Simulation summary

AgCrP2Se6 in C2/c | r2SCAN+rVV10 | rigidity modulus 16 GPa | elastic modulus 42 GPa
Cu7Cd4Ge in P-1 | r2SCAN meta-GGA | rigidity modulus 29 GPa | elastic modulus 79 GPa
Hf3ZrN2 in C2/m | DFT (PBEsol) | rigidity modulus 79 GPa | elastic modulus 205 GPa
PmMn2O6 in P-31m | r2SCAN meta-GGA | rigidity modulus 56 GPa | elastic modulus 150 GPa
Ta3VCr7Al in P3m1 | r2SCAN meta-GGA | rigidity modulus 86 GPa | elastic modulus 229 GPa
In8MoAs7S32 in I-4 | r2SCAN+rVV10 | rigidity modulus 12 GPa | elastic modulus 30 GPa
Gd7LuGa8O24 in Cm | r2SCAN meta-GGA | rigidity modulus 91 GPa | elastic modulus 236 GPa
SnS2 in I-42d | r2SCAN+rVV10 | rigidity modulus 11 GPa | elastic modulus 28 GPa
NaGdSe2 in R-3m | r2SCAN meta-GGA | rigidity modulus 27 GPa | elastic modulus 66 GPa
ScHfSi2 in Amm2 | r2SCAN meta-GGA | rigidity modulus 87 GPa | elastic modulus 213 GPa
Ra3Zn2Ga in C2/c | r2SCAN meta-GGA | rigidity modulus 12 GPa | elastic modulus 30 GPa
Ba2CaO3 in P-3m1 | r2SCAN meta-GGA | rigidity modulus 42 GPa | elastic modulus 108 GPa
Ti3C2N in Immm | DFT (PBEsol) | rigidity modulus 212 GPa | elastic modulus 508 GPa
HfZr26P27 in Fm-3m | r2SCAN meta-GGA | rigidity modulus 83 GPa | elastic modulus 209 GPa
B19 WIr in Pmma | DFT (PBEsol) | rigidity modulus 203 GPa | elastic modulus 513 GPa
HfCrB4 in Cmmm | r2SCAN meta-GGA | rigidity modulus 224 GPa | elastic modulus 521 GPa